First-principles data

## CdHg2Se3 (#9)
LDA results
remark: doubtful: it includes the strain energy of another functional's geometry
enthalpy of formation: -0.30 eV per atom

## InGaSeTe (#156), free-standing 2D crystal, layer count 2
HSE06+D3 results
remark: doubtful
ionization energy: 5.80 eV

## Ti6WO12 (R-3), (10-11) surface, 11.3 Å film
r²SCAN+D3(BJ) results
computed band gap: 0.00 eV

## Mg7Sb (P-6m2), Ag substituting for Mg (site 2 of 3), 1 in 42
HSE06 results
remark: doubtful
substitutional energy: -0.30 eV

## CaScPt2Al (#119), V_Al[0], 45-site supercell
HSE03 results
near-Fermi-level density of states (DOS, window half-width ≈ 0.4 eV): 0.461 states/eV per atom

## PtPdZn4 (#12), (1 1 0) surface, 13.4 Å slab
r²SCAN results
vacuum work function: 4.30 eV

## Ba2CuZn (#194)
HSE06 results
remark: doubtful: it includes the strain energy of another functional's geometry
enthalpy of formation: -0.12 eV per atom

## Cs3CdCl5 (I4/mcm), neutral Cs interstitial, 36-atom cell
PBE0-1/3 results
computed largest eigenvalue gap in the neighborhood of the Fermi level: 3.321 eV
computed highest occupied to lowest unoccupied eigenvalue gap: 2.572 eV
total spin magnetic moment of the cell: 1 μ_B
largest on-site spin moment: 0.283 μ_B

## holmia (Ho2O3) (#164)
LDA results
remark: not the ground state
computed band gap: 0.00 eV
experimental value: Ho2O3 (Ia-3): band gap 5.3 eV

## HfRh4NiZn2 (#123)
GGA-PBEsol results
near-Fermi-level density of states (DOS, window half-width ≈ 0.4 eV): 0.722 states/eV per atom
spin polarization around the Fermi energy: -26.90 %
largest on-site spin moment: 0.876 μ_B

## ScTe (P63/mmc), Bi substituting for Sc, 1 in 16
OFR2 results
remark: doubtful: it includes the strain energy of another functional's geometry
substitutional energy: 3.60 eV

## AgPbI3 (#36), free-standing 2D crystal, 1-layer
r²SCAN+D3(BJ) results
cleavage energy E_cl: 0.19 J m-2